DD-r²SCAN gives sodium incorporated on the aluminum sublattice in wurtzite aluminum nitride (spin magnetic moments of 2 and 3 μB in charge states +2 and +1, respectively) (remark: the spin is unsure; may be a broken-symmetry spin state; such values missed their lab check) a relaxation energy (charge +2, from the geometry of charge +1) of 0.70 eV, a Huang Rhys factor (charge +2, from the geometry of charge +1) of 10, an effective phonon energy (charge +2, along the +2/+1 configuration coordinate) of 58 meV, a relaxation energy (charge +1, from the geometry of charge +2) of 0.55 eV, a Huang Rhys factor (charge +1, from the geometry of charge +2) of 8.1 and an effective phonon energy (charge +1, along the +2/+1 configuration coordinate) of 56 meV.
DD-r²SCAN predicts that the fluorine-vacancy pair (F$_{O}$–V$_{O}$) in α-alumina (R$\bar{3}$c) (spin magnetic moments of 0 and 1 μB in charge states -1 and -2, respectively) (remark: a lower electronic state was found; the same atoms are lower as another defect; such values missed their lab check) has a relaxation energy (charge -1, from the geometry of charge -2) of 1.55 eV, a Huang Rhys factor (charge -1, from the geometry of charge -2) of 26, an effective phonon energy (charge -1, along the -1/-2 configuration coordinate) of 51 meV, a relaxation energy (charge -2, from the geometry of charge -1) of 1.48 eV, a Huang Rhys factor (charge -2, from the geometry of charge -1) of 25 and an effective phonon energy (charge -2, along the -1/-2 configuration coordinate) of 50 meV.
HSE06 predicts that the tin-tantalum pair (Sn$_{Hf}$–Ta$_{Hf}$) in monoclinic hafnium oxide (P2$_{1}$/c) (N↑ − N↓ equivalent to 0 μB at q = +1 and 1 μB at q = 0, higher-lying local minimum at q = 0) (remark: one charge is never the lowest (negative U); such values missed their lab check) has a relaxation energy (charge +1, from the geometry of charge 0) of 0.88 eV, a Huang Rhys factor (charge +1, from the geometry of charge 0) of 17, an effective phonon energy (charge +1, along the +1/0 configuration coordinate) of 42 meV, a relaxation energy (charge 0, from the geometry of charge +1) of 0.80 eV, a Huang Rhys factor (charge 0, from the geometry of charge +1) of 16 and an effective phonon energy (charge 0, along the +1/0 configuration coordinate) of 40 meV.
HSE06 gives Au on Si's site next to interstitial Mn in diamond cubic Si (Fd-3m) (net spin 4 μB at charge 0 and 5 μB at charge -1) (remark: such values missed their lab check) a relaxation energy (charge 0, from the geometry of charge -1) of 0.09 eV, a Huang Rhys factor (charge 0, from the geometry of charge -1) of 4.8, an effective phonon energy (charge 0, along the 0/-1 configuration coordinate) of 20 meV, a relaxation energy (charge -1, from the geometry of charge 0) of 0.09 eV, a Huang Rhys factor (charge -1, from the geometry of charge 0) of 4.6 and an effective phonon energy (charge -1, along the 0/-1 configuration coordinate) of 19 meV.